Simulation summary

According to r2SCAN meta-GGA, lithium metaarsenate (space group C2/c, no. 15) has a density of 3.72 g/cm^3, a formation energy ΔE$_{cp}$ relative to the most competing phases of 27 meV/atom and an atomization energy per atom of 4.28 eV/atom. Experiment gives it a density of 3.66 g/cm³ (single crystal, pycnometry).